DFT results

## gas-phase dissociation PMe2(NHtBu) → PMe2 + NHtBu
PBE0-D3(BJ)//ωB97X-D3(BJ) results
remark: not checked against measurements
0 K bond dissociation energy: 3.10 eV

## the gas-phase dissociation MoCl4(OiPr) → MoCl3(OiPr) + Cl
r2SCAN-D4//ωB97X-D3(BJ) results
remark: not checked against measurements
0 K bond dissociation energy: 2.63 eV

## gas-phase bond fission of SiH(OH) yielding Si(OH) + H
ωB97M-V//ωB97X-D3(BJ) results
remark: not checked against measurements
0 K bond dissociation energy: 3.17 eV

## gas-phase dissociation SiH3Me → SiH3 + CH3
ωB97M-V//ωB97X-D3(BJ) results
remark: not checked against measurements
0 K bond dissociation energy: 3.82 eV

## the gas-phase dissociation CF3CH2CF3 → CF3CH2 + CF3, parent molecule: 1,1,1,3,3,3-hexafluoropropane
B2GP-PLYP-D3(BJ)//ωB97X-D3(BJ) results
remark: not checked against measurements
0 K bond dissociation energy: 4.06 eV

## gas-phase dissociation MoCl2(OMe) → MoCl2 + OCH3
r2SCAN-D4//ωB97X-D3(BJ) results
remark: not checked against measurements
0 K bond dissociation energy: 3.78 eV

## ZrCl4(PH3)(g) dissociating to ZrCl4(g) and PH3(g)
ωB97M-V//ωB97X-D3(BJ) results
remark: not checked against measurements
0 K bond dissociation energy: 0.38 eV

## gas-phase dissociation WCl5(PMe3) → WCl4(PMe3) + Cl
B2GP-PLYP-D3(BJ)//ωB97X-D3(BJ) results
remark: not checked against measurements
0 K bond dissociation energy: 2.80 eV

## gas-phase bond fission of CHFClI yielding CHFCl + I
B2GP-PLYP-D3(BJ)//ωB97X-D3(BJ) results
remark: not checked against measurements
0 K bond dissociation energy: 2.00 eV

## gas-phase bond fission of SiF3Br yielding SiF3 + Br
CCSD(T)//ωB97X-D3(BJ) results
remark: not checked against measurements
0 K bond dissociation energy: 4.25 eV

## the gas-phase dissociation SiCl(NH2) → SiCl + NH2
ωB97M-V//ωB97X-D3(BJ) results
remark: not checked against measurements
0 K bond dissociation energy: 4.57 eV

## gas-phase bond fission of CI3 yielding CI2 + I
r2SCAN-D4//ωB97X-D3(BJ) results
remark: not checked against measurements
0 K bond dissociation energy: 1.96 eV

## gas-phase bond fission of TaCl2 yielding TaCl + Cl
CCSD(T)//ωB97X-D3(BJ) results
remark: not checked against measurements; includes a large, rough spin-orbit shift; a ground state's spin is unsure
0 K bond dissociation energy: 5.01 eV

## Mo(CO)5(N2)(g) dissociating to Mo(CO)4(N2)(g) and CO(g)
r2SCAN-D4//ωB97X-D3(BJ) results
remark: not checked against measurements
0 K bond dissociation energy: 1.71 eV

## gas-phase bond fission of NCl3 yielding NCl2 + Cl
B2GP-PLYP-D3(BJ)//ωB97X-D3(BJ) results
remark: not checked against measurements
0 K bond dissociation energy: 1.38 eV

## the gas-phase dissociation CdF → Cd + F
CCSD(T)//ωB97X-D3(BJ) results
remark: not checked against measurements
0 K bond dissociation energy: 2.44 eV

## the gas-phase dissociation GeCl(OH)3 → GeCl(OH)2 + OH
PBE0-D3(BJ)//ωB97X-D3(BJ) results
remark: not checked against measurements
0 K bond dissociation energy: 4.16 eV

## B(SH)3(g) dissociating to B(SH)2(g) and SH(g)
ωB97M-V//ωB97X-D3(BJ) results
remark: not checked against measurements
0 K bond dissociation energy: 4.35 eV

## gas-phase bond fission of CH2I2 yielding CH2I + I
r2SCAN-D4//ωB97X-D3(BJ) results
remark: not checked against measurements
0 K bond dissociation energy: 1.97 eV

## W(C6H6)(CO)3(g) dissociating to W(CO)3(g) and C6H6(g)
B2GP-PLYP-D3(BJ)//ωB97X-D3(BJ) results
remark: not checked against measurements
0 K bond dissociation energy: 3.55 eV

## Nb(NH2)5(g) dissociating to Nb(NH2)4(g) and NH2(g)
r2SCAN-D4//ωB97X-D3(BJ) results
remark: not checked against measurements
0 K bond dissociation energy: 2.78 eV

## gas-phase dissociation RhCp(NCMe) → Rh(NCMe) + Cp, NCMe: acetonitrile
ωB97M-V//ωB97X-D3(BJ) results
remark: not checked against measurements
0 K bond dissociation energy: 3.01 eV

## gas-phase dissociation SiMe3(OEt) → SiMe3 + OEt
B2GP-PLYP-D3(BJ)//ωB97X-D3(BJ) results
remark: not checked against measurements; a structure keeps a stray imaginary mode
0 K bond dissociation energy: 5.03 eV

## the gas-phase dissociation AlBrI2 → AlI2 + Br
PBE0-D3(BJ)//ωB97X-D3(BJ) results
remark: not checked against measurements
0 K bond dissociation energy: 4.02 eV

## the gas-phase dissociation SF2Br → SFBr + F
ωB97M-V//ωB97X-D3(BJ) results
remark: not checked against measurements
0 K bond dissociation energy: 2.07 eV

## gas-phase bond fission of BCl2Br yielding BCl2 + Br
PBE0-D3(BJ)//ωB97X-D3(BJ) results
remark: not checked against measurements
0 K bond dissociation energy: 4.23 eV

## gas-phase dissociation n-Si4H10 → SiH3SiH2SiH2SiH2 + H, parent molecule: tetrasilane
PBE0-D3(BJ)//ωB97X-D3(BJ) results
remark: not checked against measurements
0 K bond dissociation energy: 3.55 eV

## the gas-phase dissociation Ni(CO)3(CNMe) → Ni(CO)3 + CNMe, CNMe: methyl isocyanide
ωB97M-V//ωB97X-D3(BJ) results
remark: not checked against measurements
0 K bond dissociation energy: 1.10 eV

## gas-phase bond fission of CF3CH2 yielding CF3CH + H, parent molecule: 2,2,2-trifluoroethyl radical
ωB97M-V//ωB97X-D3(BJ) results
remark: not checked against measurements
0 K bond dissociation energy: 4.80 eV

## the gas-phase dissociation (SiMeCl2)2 → CH3SiClSiCl2CH3 + Cl, parent molecule: 1,1,2,2-tetrachloro-1,2-dimethyldisilane
PBE0-D3(BJ)//ωB97X-D3(BJ) results
remark: not checked against measurements
0 K bond dissociation energy: 4.61 eV

## the gas-phase dissociation CoClBr → CoCl + Br
CCSD(T)//ωB97X-D3(BJ) results
remark: not checked against measurements; spin-contaminated
0 K bond dissociation energy: 3.84 eV

## gas-phase dissociation ZrF(NMe2)2 → ZrF(NMe2) + NMe2
PBE0-D3(BJ)//ωB97X-D3(BJ) results
remark: not checked against measurements; a ground state's spin is unsure
0 K bond dissociation energy: 3.94 eV